MS2 run on ordered CuTe0.5Se0.5 [P-6m2], under biaxial strain of -2% in the (0001) plane finished: average DOS within approximately ±0.2 eV of the Fermi level = 0.522 states/eV per atom, strain-induced change in total energy = 5.041 meV/atom, half-trace of the in-plane stress tensor (compression negative) = -1.975 GPa
PBE0+D3(BJ) run on Mg3Cd2O5 [Immm], +3% biaxial strain in the (001) plane, other dimensions held finished: theoretical minimum direct energy gap = 3.894 eV
DFT-LDA run on ordered Hg0.5Zn0.5Te [C2/m] (remark: doubtful: it includes the strain energy of another functional's geometry) finished: heat of formation = -0.12 eV/atom
DFT (PBEsol) run on Cs2CdS2O6 [R-3m], pressure: 3 GPa finished: unit-cell parameter a = 5.572 Å, unit cell dimension c = 19.93 Å, density ρ = 5.004 g/cm³, ⟨dNN⟩ = 1.887 Å, minimum distance from O to its nearest neighbors = 1.549 Å, longest O–X distance (X = first-shell neighbor) = 1.549 Å
DFT (PBE) run on PZO (PbZrO3) [Amm2], uniaxial strain ∥ [010]: +2%, transverse dimensions constant finished: me* = 0.37 m0
DFT (PBE) run on scandium niobate (ScNbO4) [P-4m2] finished: volume = 10.9 Å3/atom
AM05 run on Mg2Cd4Se3Te3 [P3m1] finished: theoretical band gap = 0.57 eV
DFT (PBE) run on PtNiGeSi [P4mm] finished: heat of formation = -0.36 eV/atom
DFT (PBEsol) run on HfV2N3 [I4/mmm] finished: average DOS within approximately ±0.2 eV of the Fermi level = 0.597 states/eV per atom
DFT (PBEsol) run on ordered KCl0.8I0.2 [P4/mmm] (remark: doubtful: it includes the strain energy of another functional's geometry) finished: heat of formation = -1.79 eV/atom
DFT (PBE) run on SrPbZrTiO6 [Pmm2] finished: longest Zr–X distance (X = first-shell neighbor) = 2.277 Å
optB88-vdW run on AuBiH4 [Cmmm] finished: volume = 13.3 Å3/atom
EAM (force field) run on Co2PtNi [C2/m], +3.6% biaxial strain in the (001) plane, other dimensions held finished: strain-induced change in total energy = 37.08 meV/atom, half-trace of the in-plane stress tensor (compression negative) = 13.07 GPa
GW (G0W0 from PBEsol) run on HfSiC2 [P6_3mc], under biaxial strain of +1.5% in the (0001) plane finished: theoretical minimum direct energy gap = 1.567 eV
SevenNet-l3i5 (machine-learned potential) run on B2 ScRu [Pm-3m], uniaxial strain ∥ [110]: +3%, transverse dimensions constant (remark: without LO-TO splitting) finished: highest-frequency Γ mode without LO–TO splitting = 180 cm⁻¹
DFT (PBEsol) run on matlockite-type SrFCl [P4/nmm], -1.5% uniaxial strain along [100] finished: unit cell dimension c = 6.967 Å, density ρ = 4.100 g/cm³, ⟨dNN⟩ = 2.664 Å, minimum distance from Cl to its nearest neighbors = 3.070 Å, longest Cl–X distance (X = first-shell neighbor) = 3.496 Å, average lateral strain = 0.446 % [expt.: unstrained SrFCl (PbFCl type, P4/nmm): c = 6.966 Å]
DFT-LDA run on berndtite (tin disulfide) [P-3m1] finished: volume = 21.7 Å3/atom
DFT (PBE) run on RhCo2Al3 [P-3m1] finished: volume = 12.3 Å3/atom
DFT (PBEsol) run on In5N2P3 [Imm2] finished: theoretical band gap = 0.00 eV
MACE-MPA-0 (machine-learned potential) run on In3PAsSb [Cm], under biaxial strain of -2.4% in the (001) plane finished: volume = 29.9 Å3/atom
PW91 run on SrAu5 [P6/mmm], uniaxial strain ∥ [0001]: +1.5%, transverse dimensions constant finished: average DOS within approximately ±0.2 eV of the Fermi level = 0.332 states/eV per atom
SCAN run on Ta2Nb2CN3 [P3m1] finished: average DOS within approximately ±0.2 eV of the Fermi level = 0.250 states/eV per atom
DFT (PBEsol) run on HgZnSSe [R3m], -3.6% [0001] uniaxial strain finished: volume = 23.6 Å3/atom
DFT (PBEsol) run on TiTaCN [R3m], pressure: 4 GPa finished: theoretical band gap = 0.00 eV
rev-vdW-DF2 run on YIn2Al2N5 [Cm] finished: harmonic mean of the directional hole effective masses = 1.539 m0
r2SCAN meta-GGA run on CuGaW2O8 [P2] finished: minimum distance from Cu to its nearest neighbors = 2.053 Å, longest Cu–X distance (X = first-shell neighbor) = 2.219 Å
DFT-LDA run on ordered Hf0.5Zr0.5O2 [Pmmn], uniaxial strain ∥ [100]: +1%, transverse dimensions constant finished: theoretical minimum direct energy gap = 4.111 eV
DFT (PBEsol) run on MnPdTe2 [P-3m1], -1.5% [0001] uniaxial strain finished: unit-cell parameter a = 4.153 Å, unit cell dimension c = 5.607 Å, density ρ = 8.260 g/cm³, ⟨dNN⟩ = 2.770 Å, minimum distance from Mn to its nearest neighbors = 2.763 Å, longest Mn–X distance (X = first-shell neighbor) = 2.803 Å
MACE-MPA-0 (machine-learned potential) run on Sn2Ge2TeO [P4mm] finished: lowest optical phonon frequency at Γ (imaginary shown as negative) = -270.7 cm⁻¹
DFT-LDA run on Y6ScInN8 [C2/m], +4.5% [100] uniaxial strain finished: theoretical minimum direct energy gap = 0.530 eV
MACE-MPA-0 (machine-learned potential) run on tetragonal La2CoO4 [I4/mmm], -1% biaxial strain in the (110) plane finished: strain-induced change in total energy = 1.873 meV/atom, half-trace of the in-plane stress tensor (compression negative) = -2.213 GPa
DFT (PBEsol) run on Mn3RhN [Pm-3m] (remark: doubtful) finished: average DOS within approximately ±0.2 eV of the Fermi level = 1.293 states/eV per atom